crystal, case, method, remark, shortest pseudocubic lattice parameter [Å], second-longest pseudocubic lattice parameter [Å], longest pseudocubic axis [Å]
polar orthorhombic (Pca21) Hf0.5Zr0.5O2 with Ga on 12.5% of the cation sites and compensating vacancies on 3.12% of the O sites, "clamped to the polar phase's (001) plane at +2% biaxial strain, in its own lowest orientation, one quasi-random Hf14Zr14Ga4O62 cell", DFT (LDA), not checked against measurements, 4.918, 5.074, 5.296
"aluminum and vanadium co-doped tetragonal-phase Hf0.5Zr0.5O2 (P42/nmc), at 9.38% and 9.38% of cation sites, respectively", "stress-free, one quasi-random Hf13Zr13Al3V3O64 cell", DFT-r2SCAN, "not checked against measurements; the tetragonal cell is distorted, and is tetragonal only on average", 5.024, 5.049, 5.281
Hf0.5Zr0.5O2 (polar orthorhombic Pca2₁) doped with Be on 3.12% of the cation sublattice and charge-balanced by vacancies on 1.56% of O sites, "clamped to the polar phase's (111) plane at -2% biaxial strain, in its own lowest orientation, one quasi-random Zr16Hf15BeO63 cell", DFT-PBEsol, not checked against measurements, 4.997, 5.033, 5.201
antipolar orthorhombic Hf0.5Zr0.5O2 (space group Pbca) with substitutional silicon at 3.12% of cation sites and charge-uncompensated vacancies at 3.12% of O sites, "stress-free, one quasi-random Zr16Hf15SiO62 cell", r2SCAN+rVV10, not checked against measurements; an electronic state is unsure, 5.009, 5.036, 5.244
polar orthorhombic ZrO2 (space group 29) with a cation-site Sn fraction of 6.25%, "clamped to the polar phase's (001) plane at 0% biaxial strain, in its own lowest orientation, one quasi-random Zr30Sn2O64 cell", DFT-PBEsol, not checked against measurements, 5.048, 5.074, 5.263
polar orthorhombic (Pca21) Hf0.5Zr0.5O2 with Ca on 6.25% of the cation sites and compensating vacancies on 3.12% of the O sites, "clamped to the polar phase's (111) plane at -2% biaxial strain, in its own lowest orientation, one quasi-random Hf15Zr15Ca2O62 cell", r2SCAN+rVV10, not checked against measurements, 5.012, 5.078, 5.211
ZrO2 (polar orthorhombic Pca2₁) doped with Mg on 6.25% of the cation sublattice and charge-balanced by vacancies on 3.12% of O sites, "clamped to the polar phase's (001) plane at 0% biaxial strain, in its own lowest orientation, one quasi-random Zr30Mg2O62 cell", DFT-PBEsol, not checked against measurements; the best-oriented polar phase is strongly distorted, 5.056, 5.070, 5.228
monoclinic Hf0.75Zr0.25O2 (P21/c) alloyed with Ge at 3.12% of the metal sites, "stress-free, one quasi-random Hf23Zr8GeO64 cell", DFT-PBEsol, not checked against measurements, 5.098, 5.162, 5.290
polar orthorhombic (Pca21) Hf0.5Zr0.5O2 with Mg on 6.25% of the cation sites and compensating vacancies on 3.12% of the O sites, "clamped to the polar phase's (111) plane at -2% biaxial strain, in its own lowest orientation, one quasi-random Hf15Zr15Mg2O62 cell", r2SCAN+rVV10, not checked against measurements, 5.020, 5.038, 5.188
antipolar orthorhombic (Pbca) ZrO2 with Ca on 6.25% of the cation sites and compensating vacancies on 3.12% of the O sites, "clamped to the polar phase's (001) plane at -2% biaxial strain, in its own lowest orientation, one quasi-random Zr30Ca2O62 cell", DFT-r2SCAN, not checked against measurements, 4.999, 5.134, 5.306
"P21/c Hf0.75Zr0.25O2 with 12.5% of the cations replaced by Gd, charge-balanced by O vacancies at 3.12% site concentration", "stress-free, one quasi-random Hf21Zr7Gd4O62 cell", DFT-PBEsol, not checked against measurements, 5.159, 5.211, 5.313
polar orthorhombic (Pca21) HfO2 with Ca on 6.25% of the cation sites and compensating vacancies on 3.12% of the O sites, "clamped to the polar phase's (001) plane at +2% biaxial strain, in its own lowest orientation, one quasi-random Hf30Ca2O62 cell", DFT-PBEsol, not checked against measurements, 4.971, 5.122, 5.343